First-principles data

| compound | space group | theory | mass per unit volume [g/cc] | E$_{hull}$ (compound itself excluded from the hull) [meV per atom] | E$_{coh}$ per atom [eV/atom] |
|---|---|---|---|---|---|
| KAgMgSiO$_4$ | Pc | r2SCAN | 3.91 | 57 | 4.96 |